Simulation summary

beta-dimagnesium silicide, -2% biaxial strain in the (111) plane by AM05 -> E_strain 7.559 meV per atom, average in-plane stress (tensile positive) -2.873 GPa
Mn2CrSn in F-43m, #216 by HSE -> min. optical phonon freq. at Γ (imag. as negative) 134.5 1/cm
In2AlBSb4 in Amm2, #38 by PET-OMat-S (machine-learned potential) -> atomic volume 29.9 Å³ per atom
V5Sn in Cmmm, #65 by PET-OMat-S (machine-learned potential) -> E_f -0.03 eV/atom
TaRhNiLi in I-4m2, #119 by GGA-PBEsol (remark: without LO-TO splitting) -> maximum zone-center phonon frequency (no LO-TO splitting) 494 1/cm
Ga4AlBN6 in R3, #146, -1% uniaxial strain along [0001] by GGA-PBEsol -> atomic volume 10.1 Å³ per atom
YNaSSe in Cmmm, #65 by MACE-MPA-0 (machine-learned potential) -> min. optical phonon freq. at Γ (imag. as negative) 58.67 1/cm
NbTa2Ge2Si4 in C222, #21 by MACE-MPA-0 (machine-learned potential) -> min. optical phonon freq. at Γ (imag. as negative) 113.6 1/cm